Computed values

Formula; Case; Functional; e²Qq/h of ¹¹⁵In [MHz]; Integrated spin magnetization in the atom's Voronoi volume [electrons]
bixbyite In2O3; Hg substituting for In (Hg_In), charge 0, spin 1/2, on the In site with 6 O at a mean 2.19 Å, about C2 symmetry, nucleus: In with 6 O at 2.16 to 2.19 Å, 2.19 Å from the atom with the most spin, mean of 2 alike; DD-PBE0 on HSE06 geometries; 159; 0.000